Computed values

We ran VASP (PBE, k-mesh) on the NV⁻ colour centre in diamond with strain components (−0.25%, −0.25%, 0%) and found that its radiative lifetime τ_rad is 37.5 ns and its z component of the Stark dipole is 2.60 D.
We ran r2SCAN ΔSCF energy and orbital transition dipole, with a fixed refractive index on the C_B(0,0) C_B(0,1) C_B(1,1) C_B(1,2) C_N(0,0) C_N(0,1) C_N(1,1) C_N(1,2) defect complex in hBN at strain ε = (+1%, +1%) and found that its radiative lifetime τ_rad is 3.56 ns.
We ran ΔSCF r2SCAN with transition dipole from the orbitals on the neutral charge state of OV in 3C-SiC under an applied strain of (+0.3, +0.3, 0)% and found that its radiative lifetime τ_rad is 28.0 ns.
We ran ΔSCF r2SCAN with transition dipole from the orbitals on OV⁰ in 3C-SiC with cap Ge+Ge and back C at (−2, −2, −2)% strain and found that its radiative lifetime τ_rad is 22.9 ns.